First-principles data

When caesium uranate (Cs2UO4) in Cmmm (+3% [100] uniaxial strain, lateral dimensions fixed) is calculated with DD-r2SCANH (remark: doubtful: the step to a band edge, which was taken from another method's bands, may not hold here), the calculated band-gap energy is 5.94 eV.
When BaFeP2Pt in F222 (-4.5% [110] uniaxial strain) is calculated with HSE12, the calculated band-gap energy is 0.00 eV.
When Sc4SSe5 in C2/m is calculated with hybrid DFT (HSE06) (remark: doubtful), the calculated band-gap energy is 0.44 eV.
When Ga3AlSe3S in P3m1 (-0.75% biaxial strain in the (0001) plane) is calculated with r2SCAN+D3(BJ), the calculated band-gap energy is 1.46 eV.
When Mo3S4Se4Ti in P3m1 is calculated with r2SCAN+rVV10, the calculated band-gap energy is 0.00 eV.
We ran DFT (PBEsol) on CdPb6STe6 in R3m ((0001)-plane biaxial strain: -1%) and found that its calculated band-gap energy is 0.35 eV.
When Hf3PtSe8 in P-3m1 (-1.5% biaxial strain in the (0001) plane) is calculated with DFT (LDA), the calculated band-gap energy is 0.21 eV.
We ran DFT (PBEsol) on ferrous telluride (FeTe) in P63/mmc and found that its calculated band-gap energy is 0.00 eV.